With transition-state theory on optB88-vdW//r2SCAN+rVV10, we obtain for the reaction [C5H14NSi]* + Ru(EtCp)2 → EtCp* + [C5H14NSi]Ru(EtCp)* (Ru(EtCp)2 = bis(ethylcyclopentadienyl)ruthenium) at a full inhibitor layer of (dimethylamino)trimethylsilane (bound by SiMe3(NMe2) → SiC5H14N* + ½ H2; 2.0 per nm²) on clean (0001) facet of Co (1.47 nm² supercell, gas pressure 10 Pa) (remark: not checked against measurements; a structure isn't fully relaxed; from a constrained structure, not a true saddle; the final products' energy is unknown; with estimated vibrations) a common logarithm of the net per-site reaction rate in s⁻¹ at 150 °C, competition from other reactions ignored of -21.9, a common logarithm of the net per-site reaction rate in s⁻¹ at 250 °C, competition from other reactions ignored of -18.0 and a common logarithm of the net per-site reaction rate in s⁻¹ at 350 °C, competition from other reactions ignored of -15.3.
Calculations on the third transition state in the aqueous cleavage of the Si-O bond of Si(OH)2-O in the ring Si(OH)2O(Si(OH)2O)2 (a cluster model of strained SiO2) by acid hydrolysis with H3O⁺ (3 further explicit waters, etchant at 1 mol/L, associative path; at this point: Si-O breaks and H transfer) with B3LYP-D4/C-PCM yield a Si–O(leaving group) distance of 2.261 angstrom and an imaginary-mode frequency ν$_{i}$ (magnitude) of 117 cm-1.
With r2SCAN + Landauer transport, we obtain for the Σ3 (110)/(114)[1-10] asymmetric tilt grain boundary in rock-salt TiC (remark: this method missed its lab check on pure metals' clean boundaries; may depend on the cell's size) an areal resistance of 16.6 fΩ m², an electron reflection coefficient R (mean), (110) side incidence of 84.2 %, an electron reflection coefficient R (mean), (114) side incidence of 84.0 % and an area-normalized Landauer conductance of 0.05060 ×10¹⁵ S/m².
Calculations on the elementary step cyclo[C(CH$_{2}$CH$_{3}$)CH$_{2}$CH$_{2}$CH$_{2}$CH$_{2}$]* ⟶ cyclo[C(CH$_{2}$CH$_{3}$)CH$_{2}$CH$_{2}$CH$_{2}$CH]* + H* on the Ru/Si-terminated (110) facet of RuSi in the CsCl structure with r2SCAN+rVV10//rev-vdW-DF2 (remark: the same calculation in rev-vdW-DF2 missed its lab check) yield an energy barrier for the surface reaction from the adsorbed initial state of 0.35 eV.
Calculations on the etch step (*Ge)Si(OH)3 + H2O(g) → *GeH + Si(OH)4(g) (H2O breaking the last Si-Ge back bond; once the site has reacted with 2 H2O) on Si$_{0.5}$Ge$_{0.5}$(100)(2×1) with two H per dimer (one on each atom) (Si site with initial Si-O bond lengths of 1.63, 1.64 and 1.64 Å and Si-Ge of 2.39 Å, cleavage of the 2.39 Å bond, 1.22 nm² surface cell) with rev-vdW-DF2//r2SCAN+rVV10 (remark: not checked against measurements; may include the relief of strain in an etched pit; one random arrangement of the alloy) yield a reaction energy from separated reactants to separated products of -0.72 eV, an energy of reaction from infinitely separated reactants to surface-bound products prior to desorption of -1.10 eV and an energy required to desorb the volatile reaction product of 0.39 eV.
Calculations on O(ads) on Rh(111) precovered with acac (C5H7O2) at 1.9 ligands/nm² (1.57 nm² cell, acac: acetylacetonate) with r2SCAN+rVV10//rev-vdW-DF2 (remark: the same calculation in rev-vdW-DF2 missed its lab check on clean surfaces; the slab's lower magnetic state isn't used) yield a formation energy w.r.t. H$_{2}$O(g) + H$_{2}$(g) of 0.22 eV.
With PBEsol on rescaled r2SCAN geometries, we obtain for a free-standing 0.95 nm diameter [110] nanowire of TaAs (space group I41md) (20 atoms per repeat, as Ta10As10) (remark: this method missed its lab check on elements' work functions; partly reconstructed from the ideal cut; counted from a Fermi level inside its gap) a Φ of 4.39 eV.
Calculations on slip by 1/3[-12-10] on (10-10) in InN (space group P63mc) (between atomic planes 2.04 Å apart, under 2% compressive biaxial strain in the plane) with HSE06 on r2SCAN geometries (remark: not checked against measurements; the cell has little or no gap) yield an unstable stacking-fault energy, relaxed only along the normal of 1437 mJ/m².
Calculations on the gas-phase dissociative electron attachment e⁻ + Hf(NHMe)(OMe)3 → Hf(NHMe)(OMe)2 + OCH3⁻ with ωB97M-V//ωB97X-D3(BJ) (remark: not checked against measurements) yield an E$_{th}$ (thermochemical, 0 K) of 3.64 eV.
With r2SCAN+rVV10, we obtain for polar orthorhombic (Pca21) Hf0.5Zr0.5O2 with Ce on 12.5% of the cation sites (stress-free, one quasi-random Hf14Zr14Ce4O64 cell, uniform polarization reversal through the tetragonal structure) (remark: this method missed its lab check; real films switch at far lower fields) an E$_{c}$ (intrinsic, max. path slope, forward) of 10.6 MV/cm and an ideal coercive field from the steepest point of the switching energy profile, backward of 10.0 MV/cm.
With HSE, we obtain for V_O–H complex near the a-SiO$_{2}$/a-InGaZnO$_{4}$ interface (6.4 Å deep in a-InGaZnO$_{4}$, measured from interface 1) (remark: one site in one model; a nearby site is lower; a lower state of another sort isn't counted; a lower structure may be missing; the passivant doesn't stay bonded at the defect; includes a wider rearrangement of the stack; an unsure charge correction; not checked against measurements) a H binding energy relative to interstitial H 6.0 Å into a-InGaZnO$_{4}$, positive if bound, E$_{F}$ at the VBM of a-InGaZnO$_{4}$ of 0.81 eV and an energy to release H to an interstitial site 6.0 Å into amorphous InGaZnO$_{4}$, Fermi level at the CBM of amorphous InGaZnO$_{4}$ of 0.81 eV.
Calculations on gaseous TaO(NH2) (name: amidooxotantalum) with r2SCAN-D4//ωB97X-D3(BJ) (remark: not checked against measurements) yield an IP_vert of 7.15 eV, a first adiabatic ionization energy of 7.06 eV, an EA_v of 0.82 eV, an adiabatic electron affinity E$_{ea}$ of 0.95 eV and an anion VDE of 1.21 eV.
With dielectric-dependent range-separated hybrid r2SCAN, we obtain for substitutional defect Sn_Se in an unsupported 1T-SnSe$_{2}$ sheet one monolayer thick (remark: such values missed their lab check) a charge-state transition level (-/2-) referenced to the VBM of 2.55 eV, a charge-state transition level (-/2-) under the CBM of -0.18 eV and a vacuum-aligned ε(-1/-2) of -4.50 eV.
Calculations on the reaction GaMe3 → GaMe2* + Me* (dissociative adsorption) on bare β-Si3N4(0001) (1.50 nm² cell) with r2SCAN+rVV10 yield a zero-point correction to the reaction energy (from the separated reactants to the product) of 0.10 eV.
With HSE06 on r2SCAN+rVV10 geometries, we obtain for Si-doped orthorhombic Pbcn HfO$_{2}$ with 3.12% of cation sites doped (unstressed, disorder represented by a single Hf$_{31}$SiO$_{64}$ quasirandom cell) (remark: not checked against measurements) an energy difference from the polar Pca2_1 phase, E − E(Pca2_1) of -17.3 meV per formula unit.
Calculations on the gas-phase reaction NbI5 → NbI4 + I with rev-vdW-DF2//PBE0-D3(BJ) (remark: not checked against measurements) yield a ΔH$_{rxn}$ at 298 K of 165.0 kJ/mol.